Simulation summary

[r2SCAN+rVV10] orthorhombic Ti₃V₃Mo₂WCo₃ (Imm2): electronic DOS in a window of about ±0.4 eV centered on the Fermi energy = 0.701 states/eV per atom, energy of mixing ΔE_mix (reference states: TiVMoCo and TiVWCo, both in space group F4̄3m) = -0.217 meV/atom
[GW (G0W0@HSE06)] Ga5C3N (P63mc): computed lowest direct bandgap = 1.494 eV
[DFT-LDA] TiMoS4 (R3m), -2.4% uniaxial strain along [1-100]: electronic DOS in a window of about ±0.2 eV centered on the Fermi energy = 0.267 states/eV per atom, E(ε) − E(0) = 5.605 meV/atom, tension-positive uniaxial stress = -4.554 GPa
[r2SCAN-L] tetragonal Ti₆Ga₂C (P4/mmm): electronic DOS in a window of about ±0.2 eV centered on the Fermi energy = 1.018 states/eV per atom
[MACE-MPA-0 (machine-learned potential)] cubic Nb₃AsN (Pm3̄m): GH = 33.58 GPa, VRH Young's modulus = 96.55 GPa, stiffness matrix element C11 = 379.3 GPa, stiffness matrix element C12 = 197.5 GPa, stiffness matrix element C44 = 14.63 GPa, Poisson's ratio (Voigt–Reuss–Hill average) = 0.438
[r2SCAN meta-GGA] orthorhombic Ca₆PtAg (Amm2) (remark: without LO-TO splitting): highest phonon wavenumber at q = 0 (without LO–TO splitting) = 196 cm⁻¹
[r2SCAN meta-GGA] monoclinic Sn₂O₃ (P2₁/c), -2.25% (001) biaxial strain: static εr = 17.5
[AM05] hexagonal Ti₃ZnGa₃Ge₂ (P6̄2m): electronic DOS in a window of about ±0.2 eV centered on the Fermi energy = 0.582 states/eV per atom